With DFT-LDA, we obtain for B2 ScRu an elastic constant C44 of 49.94 GPa, a Poisson's ratio (Hill average) of 0.340, a longitudinal speed of sound in a polycrystal of 5.690 km/s, a transverse speed of sound in a polycrystal of 2.801 km/s and an elastic Debye temperature of 375.8 K. Calculations on HfNiSi [F-43m] with DFT (PBE) yield an elastic constant C44 of 86.27 GPa, a Poisson's ratio (Hill average) of 0.262, a longitudinal speed of sound in a polycrystal of 5.437 km/s, a transverse speed of sound in a polycrystal of 3.087 km/s and an elastic Debye temperature of 403.1 K. Calculations on LiAg2Al [Fm-3m] with DFT (PBEsol) yield an elastic constant C44 of 63.59 GPa, a Poisson's ratio (Hill average) of 0.311, a longitudinal speed of sound in a polycrystal of 4.483 km/s, a transverse speed of sound in a polycrystal of 2.349 km/s and an elastic Debye temperature of 316.1 K. Calculations on Li2PtAl [F-43m] with DFT (PBEsol) yield an elastic constant C44 of 66.18 GPa, a Poisson's ratio (Hill average) of 0.305, a longitudinal speed of sound in a polycrystal of 4.487 km/s, a transverse speed of sound in a polycrystal of 2.376 km/s and an elastic Debye temperature of 332.4 K. Calculations on InAuAgSn [P3m1] with PET-MAD-S 1.6 (machine-learned potential) yield an elastic constant C44 of 23.93 GPa and a Poisson's ratio (Hill average) of 0.420. With PET-OMAD-S (machine-learned potential), we obtain for TiAlN2 [I-42d] an elastic constant C44 of 109.4 GPa, a Poisson's ratio (Hill average) of 0.325, a longitudinal speed of sound in a polycrystal of 8.844 km/s, a transverse speed of sound in a polycrystal of 4.506 km/s and an elastic Debye temperature of 671.1 K. Calculations on α-tantalum hemicarbide (at 9 GPa) with PET-OMAD-S (machine-learned potential) yield an elastic constant C44 of 105.5 GPa, a Poisson's ratio (Hill average) of 0.305, a longitudinal speed of sound in a polycrystal of 5.263 km/s, a transverse speed of sound in a polycrystal of 2.790 km/s and an elastic Debye temperature of 393.7 K. With PET-OMAD-S (machine-learned potential), we obtain for scheelite strontium tungstate an elastic constant C44 of 30.10 GPa, a Poisson's ratio (Hill average) of 0.310, a longitudinal speed of sound in a polycrystal of 4.138 km/s, a transverse speed of sound in a polycrystal of 2.172 km/s and an elastic Debye temperature of 297.1 K.